r2SCAN+rVV10 with HSE06 band edges run on tetragonal BaTe2(101)/monoclinic SrSiO3(11-1) junction finished: valence band offset of BaTe2 with respect to SrSiO3 = 3.65 eV, conduction band offset of BaTe2 with respect to SrSiO3 = -1.73 eV
r²SCAN run on Co2CuGe2 in Pmma finished: formation enthalpy = -0.06 eV per atom
r2SCAN+rVV10 with HSE06 band edges run on hexagonal NbSe2(0001) contact to tetragonal AgAlSe2(103), fit 2 (remark: this method failed a lab check: a barrier's change between two metals on one substrate) finished: E_c − E_F at the interface = 1.26 eV, E_F − E_v at the interface = 1.05 eV
r²SCAN run on Pb on SiGe(001) finished: interface energy = 0.687 J m⁻²
r2SCAN+rVV10 run on orthorhombic SiS2(010)/tetragonal BiOCl(001) finished: work of separation W_sep = 0.304 J m⁻², shortest nearest-neighbor distance across the interface = 3.55 Å, interfacial dipole shift = -0.352 eV
r2SCAN+rVV10 run on Ni4GaGe in Pmc2_1 finished: incompressibility = 198 GPa
r2SCAN+rVV10 with HSE06 band edges run on trigonal HfS2(0001)/rhombohedral KDyS2(10-14) junction (remark: 4f levels left out) finished: valence band offset of HfS2 with respect to KDyS2 = -1.15 eV, conduction band offset of HfS2 with respect to KDyS2 = -2.47 eV
r2SCAN+rVV10 run on rhombohedral Sb(0001)/fcc Au(111), fit 2 finished: work of separation W_sep = 1.14 J m⁻², shortest nearest-neighbor distance across the interface = 2.65 Å, work function difference (Sb minus Au) = -0.730 eV